DFT results

Al$_4$Be$_5$Fe$_2$ (C2/m), substitutional Li impurity at the Be site (site 3 of 3), 1 in every 15 substituted
functional: GGA-PBE
DOS near E$_F$ (about ±0.4 eV): 0.394 states/eV per atom

HfN$_5$Ti$_2$Zr$_2$ (Cm), substitutional B impurity at the N site (next to 1 Hf, 1 Ti and 4 Zr), 1 in every 15 substituted
functional: GGA-PBEsol
DOS near E$_F$ (about ±0.4 eV): 0.361 states/eV per atom

Ni$_{16}$Si$_7$V$_6$ (Fm-3m), substitutional Zn impurity at the Si site (site 2 of 2), 1 in every 7 substituted
functional: optB86b-vdW
DOS near E$_F$ (about ±0.4 eV): 0.974 states/eV per atom
spin polarization near the Fermi level: 20.62 %
total magnetic moment per cell: 7.685 μ_B
max. atomic spin moment m$_s$: 0.911 μ_B

Al$_{10}$C$_3$Ga$_2$ (C2)
functional: GGA-PBE
DOS near E$_F$ (about ±0.4 eV): 0.193 states/eV per atom